| Compound | Symmetry | Functional | Result |
|---|---|---|---|
| InAg2PdBa | Imm2 | r2SCAN meta-GGA | elastic constant C11 70.4 GPa; elastic constant C12 35.4 GPa; elastic constant C13 58.1 GPa; elastic constant C22 72.0 GPa; elastic constant C23 55.3 GPa; elastic constant C33 84.2 GPa |
| InMgLa | Imma | r2SCAN meta-GGA | real part of the dielectric function at 633 nm -9.9; dielectric loss factor ε″ at 633 nm wavelength 23 |
| CA6 | P63mc | HSE06 hybrid DFT | calculated smallest direct gap 6.39 eV; calculated Eg (with SOC) 6.39 eV |
| PdNaTeO6 | P-31c | r2SCAN meta-GGA | O 2p orbital occupancy per atom 4.8; DOS-weighted average of E − EF over occupied O 2p states -2.55 eV |
| Co3FeP4O16 | Pm | r2SCAN+U | bulk modulus 63 GPa |
| Sr3As14 | P21/c | r2SCAN+rVV10 shifted to the HSE06 gap | refractive index extrapolated to infinite wavelength 3.35; high-frequency dielectric constant ε∞ 11.2; n(589 nm) 4.40; Δn (long-wavelength limit) 0.182; double refraction for 589 nm light 0.352; lowest photon energy with direct absorption coefficient α_dir ≥ 1 μm⁻¹ 1.82 eV |
| ordered Na0.5Li2.5Sn2 | R3m | r2SCAN meta-GGA | real part of the dielectric function at 633 nm 7.8; dielectric loss factor ε″ at 633 nm wavelength 14 |
| Zr4ZnAlN2 | P-6m2 | r2SCAN meta-GGA | E_f -1.14 eV per atom |
| GaZnPtPd | F-43m | r2SCAN meta-GGA | density 12.7 g/cm³ |
| AlCu2PtSc4 | R-3m | r2SCAN meta-GGA | mean atoms-in-molecules (AIM) charge on Sc 1.51 e; mean atoms-in-molecules (AIM) charge on Pt -2.42 e; mean atoms-in-molecules (AIM) charge on Cu -1.26 e; mean atoms-in-molecules (AIM) charge on Al -1.07 e |
| Zr3ScC4 | P2/c | r2SCAN meta-GGA | Sc 3d PDOS at EF (states/eV/Sc atom) 0.21; Zr 4d PDOS at EF (states/eV/Zr atom) 0.16; C 2p PDOS at EF (states/eV/C atom) 0.39 |
| Sn2Rh3Nb | Imma | r2SCAN meta-GGA | real part of the dielectric function at 633 nm 6.5; dielectric loss factor ε″ at 633 nm wavelength 24 |
| EuFrF3 | Pm-3m | r2SCAN meta-GGA | Im ε_inter at ħω = 3 eV 0.29; Im ε_inter at ħω = 5 eV 0.10 |
| Mg3Te4O11 | P-1 | r2SCAN meta-GGA | volume per atom 14.2 Å³/atom |
| CsAsIF3 | C2/m | HSE06 hybrid DFT | calculated smallest direct gap 4.19 eV; calculated Eg (with SOC) 4.08 eV; calculated SOC-corrected minimum direct gap 4.08 eV |
| LaSnSe | P4/nmm | r2SCAN+rVV10 | DOS-weighted average of E − EF over occupied Sn 5p states -2.21 eV; Se 4p orbital occupancy per atom 4.5; DOS-weighted average of E − EF over occupied Se 4p states -2.91 eV |